1. hcp Ru (30-35)[1-210] symmetric tilt boundary: LAK + Landauer transport (remark: the same calculation in r2SCAN missed its lab check) resistance-area product 0.661 fΩ m², mean electron reflection probability 53.2 %, specific Landauer conductance (per unit area) 0.8041 ×10¹⁵ S/m²
2. the intrinsic stacking fault on (1 1 1) with displacement vector 1/6[1 1 -2] in fcc Au: LAK + Landauer transport (remark: the same calculation in r2SCAN missed its lab check) resistance-area product 0.0563 fΩ m², mean electron reflection probability 4.57 %, specific Landauer conductance (per unit area) 0.8106 ×10¹⁵ S/m²
3. hcp Hf (10-12)[1-210] symmetric tilt boundary: PBEsol + Landauer transport (remark: the same calculation in r2SCAN missed its lab check) resistance-area product 1.07 fΩ m², mean electron reflection probability 37.8 %, specific Landauer conductance (per unit area) 0.3515 ×10¹⁵ S/m²
4. fcc Cu(001) / bcc W(001) junction, bottom-up sequence, lattice matching 8:5 (surface cells), largest strain 0.5%, in-plane rotation of close-packed rows 18° per successive crystal: PBEsol + Landauer transport (remark: the same calculation in r2SCAN missed its lab check; an idealized interface) resistance-area product 1.20 fΩ m², mean reflection coefficient for electrons arriving from the bottom Cu layer 58.6 %, mean electron reflection probability for incidence from the upper W 52.4 %, specific Landauer conductance (per unit area) 0.4620 ×10¹⁵ S/m²
5. Σ25 (534)[11-2] symmetric tilt grain boundary in CsCl-type NiAl: r2SCAN + Landauer transport (remark: this method missed its lab check on pure metals' clean boundaries) resistance-area product 0.554 fΩ m², mean electron reflection probability 37.1 %, specific Landauer conductance (per unit area) 0.6708 ×10¹⁵ S/m²
6. Σ5 (001) twist grain boundary in fcc Rh: r2SCAN + Landauer transport (remark: this method missed its lab check) resistance-area product 0.398 fΩ m², mean electron reflection probability 48.6 %, specific Landauer conductance (per unit area) 1.223 ×10¹⁵ S/m²
7. Σ59 (553)[1-10] symmetric tilt grain boundary in fcc Cu: LAK + Landauer transport (remark: the same calculation in r2SCAN missed its lab check) resistance-area product 0.215 fΩ m², mean electron reflection probability 19.6 %, specific Landauer conductance (per unit area) 0.9080 ×10¹⁵ S/m²
8. hcp Re (10-12)[1-210] symmetric tilt boundary: LAK + Landauer transport (remark: the same calculation in r2SCAN missed its lab check) resistance-area product 0.701 fΩ m², mean electron reflection probability 46.7 %, specific Landauer conductance (per unit area) 0.6652 ×10¹⁵ S/m²
9. asymmetric 33.6° grain boundary (-2 -13 5)/(-3 -3 2) (Σ33) in CsCl-type RuAl: r2SCAN + Landauer transport (remark: this method missed its lab check on pure metals' clean boundaries; a form of nearly equal energy has another resistance) resistance-area product 1.34 fΩ m², mean electron reflection probability for incidence from the (-2 -13 5) grain 63.7 %, mean electron reflection probability for incidence from the (-3 -3 2) grain 65.3 %, specific Landauer conductance (per unit area) 0.4806 ×10¹⁵ S/m²
10. bcc Mo Σ3[1-10](11-1)/(-1-15) ATGB: PBEsol + Landauer transport (remark: the same calculation in r2SCAN missed its lab check) resistance-area product 0.736 fΩ m², mean electron reflection probability for incidence from the (11-1) grain 47.8 %, mean electron reflection probability for incidence from the (-1-15) grain 48.6 %, specific Landauer conductance (per unit area) 0.6544 ×10¹⁵ S/m²
11. Ag(111)/Rh(111) interface between fcc Ag and fcc Rh, bottom-up sequence, lattice matching 13:16 (surface cells), largest strain 1.4%, in-plane rotation of close-packed rows 14° per successive crystal: LAK + Landauer transport (remark: the same calculation in r2SCAN missed its lab check; an idealized interface) resistance-area product 0.566 fΩ m², mean reflection coefficient for electrons arriving from the bottom Ag layer 15.7 %, mean electron reflection probability for incidence from the upper Rh 67.3 %, specific Landauer conductance (per unit area) 0.7331 ×10¹⁵ S/m²
12. the fcc Ir(111) / 4 atomic planes of hcp Ru(0001) / fcc Ir(111) junction, listed from the bottom up, strained by up to 0.4%, close-packed rows parallel, the two leads aligned: PBEsol + SOC + Landauer transport (remark: the same calculation in r2SCAN missed its lab check on sharp joins of pure metals; an idealized interface) resistance-area product 0.425 fΩ m², mean electron reflection probability 43.7 %, specific Landauer conductance (per unit area) 1.027 ×10¹⁵ S/m²
13. (20-25) twin boundary in WC-type WC: PBEsol + Landauer transport (remark: the same calculation in r2SCAN missed its lab check on pure metals' clean boundaries; a lower structure may exist) resistance-area product 15.3 fΩ m², mean electron reflection probability 80.9 %, specific Landauer conductance (per unit area) 0.05300 ×10¹⁵ S/m²
14. Σ99 (557)[1-10] symmetric tilt grain boundary in fcc Ir: PBEsol + SOC + Landauer transport (remark: the same calculation in r2SCAN missed its lab check; a lower structure may exist; may not be converged) resistance-area product 0.594 fΩ m², mean electron reflection probability 52.3 %, specific Landauer conductance (per unit area) 0.8809 ×10¹⁵ S/m²
15. CsCl-type NiAl(110) / C11b WSi2(110) junction, bottom-up sequence, lattice matching 8:5 (surface cells), largest strain 1.6%, in-plane rotation of close-packed rows 24° per successive crystal: PBEsol + SOC + Landauer transport (remark: the same calculation in r2SCAN missed its lab check on sharp joins of pure metals; an idealized interface; sensitive to the cell, as the crystal has few channels) resistance-area product 10.2 fΩ m², mode-averaged reflection probability of electrons injected from the bottom NiAl electrode 93.4 %, average reflection probability of electrons arriving from the overlying WSi2 48.3 %, specific Landauer conductance (per unit area) 0.06930 ×10¹⁵ S/m²
16. fcc silver grain boundary (Σ5, symmetric tilt, (310) plane, [001] axis): LAK + Landauer transport (remark: the same calculation in r2SCAN missed its lab check) resistance-area product 0.142 fΩ m², mean electron reflection probability 11.1 %, specific Landauer conductance (per unit area) 0.7812 ×10¹⁵ S/m²
17. C11b MoSi2 (-3 0 -1)/(5 -3 4) 45° asymmetric grain boundary: LAK + Landauer transport (remark: the same calculation in r2SCAN missed its lab check on pure metals' clean boundaries; sensitive to the cell, as the crystal has few channels; a form of nearly equal energy has another resistance) resistance-area product 35.3 fΩ m², mean electron reflection probability for incidence from the (-3 0 -1) grain 78.5 %, mean electron reflection probability for incidence from the (5 -3 4) grain 79.5 %, specific Landauer conductance (per unit area) 0.02238 ×10¹⁵ S/m²
18. the Σ73 (981)[-111] symmetric tilt grain boundary in bcc W: PBEsol + SOC + Landauer transport (remark: the same calculation in r2SCAN missed its lab check) resistance-area product 0.876 fΩ m², mean electron reflection probability 39.9 %, specific Landauer conductance (per unit area) 0.4550 ×10¹⁵ S/m²
19. Σ51 (772)[1-10] symmetric tilt grain boundary in bcc Nb: LAK + Landauer transport (remark: the same calculation in r2SCAN missed its lab check) resistance-area product 0.645 fΩ m², mean electron reflection probability 54.3 %, specific Landauer conductance (per unit area) 0.8422 ×10¹⁵ S/m²
20. the bcc W(110) / 3 atomic planes of Ta-terminated rock-salt TaN(111) / bcc W(110) junction, listed from the bottom up, matched at 6:5:6 surface cells, strained by up to 1.3%, each crystal's close-packed rows turned from the last one's by 19° then 19°: r2SCAN + Landauer transport (remark: this method missed its lab check on sharp joins of pure metals; an idealized interface) resistance-area product 2.53 fΩ m², mean electron reflection probability 67.2 %, specific Landauer conductance (per unit area) 0.2653 ×10¹⁵ S/m²
21. asymmetric 83° (-7 -3 2)/(1 -3 2) GB in θ-phase CuAl2: LAK + Landauer transport (remark: the same calculation in r2SCAN missed its lab check on pure metals' clean boundaries; a form of nearly equal energy has another resistance) resistance-area product 0.783 fΩ m², mean electron reflection probability for incidence from the (-7 -3 2) grain 41.4 %, mean electron reflection probability for incidence from the (1 -3 2) grain 42.6 %, specific Landauer conductance (per unit area) 0.5362 ×10¹⁵ S/m²
22. the (311) twin boundary in MnP-type NiSi: LAK + Landauer transport (remark: the same calculation in r2SCAN missed its lab check on pure metals' clean boundaries) resistance-area product 1.97 fΩ m², mean electron reflection probability 55.2 %, specific Landauer conductance (per unit area) 0.2799 ×10¹⁵ S/m²
23. Σ51 (551)[1-10] symmetric tilt grain boundary in rock-salt HfN: PBEsol + Landauer transport (remark: the same calculation in r2SCAN missed its lab check on pure metals' clean boundaries; a lower structure may exist) resistance-area product 0.826 fΩ m², mean electron reflection probability 49.0 %, specific Landauer conductance (per unit area) 0.5930 ×10¹⁵ S/m²
24. bcc Mo(110) / Si-terminated fluorite CoSi2(111) junction, bottom-up sequence, lattice matching 12:7 (surface cells), largest strain 1.7%, in-plane rotation of close-packed rows 24° per successive crystal: PBEsol + Landauer transport (remark: the same calculation in r2SCAN missed its lab check on sharp joins of pure metals; an idealized interface) resistance-area product 1.71 fΩ m², mean reflection coefficient for electrons arriving from the bottom Mo layer 69.1 %, average reflection probability of electrons arriving from the overlying CoSi2 55.8 %, specific Landauer conductance (per unit area) 0.3648 ×10¹⁵ S/m²